Calculated properties

## InGaZnO4 with an amorphous structure, O atom (neighbours Zn at 1.95 Å (which has 4 O), In at 2.18 Å (5 O), In at 2.21 Å (4 O), In at 2.26 Å (5 O); 3.16 Å from the defect) at an O vacancy (charge +1; the missing O was bonded to 2 In and 1 Zn; nearest metals In at 1.9 Å, In at 2.2 Å, Zn at 2.5 Å, Ga at 3.4 Å and Ga at 3.6 Å)
HSE06 on r²SCAN geometries results
remark: not checked against measurements; a learned potential made the glass; this form is never the stable one in HSE06
¹⁷O isotropic hyperfine coupling constant: -35.9 MHz
smallest-magnitude principal value of the ¹⁷O hyperfine tensor: -28.7 MHz
intermediate-magnitude principal value of the ¹⁷O hyperfine tensor: -28.9 MHz
principal ¹⁷O HFCC (largest in magnitude): -50.0 MHz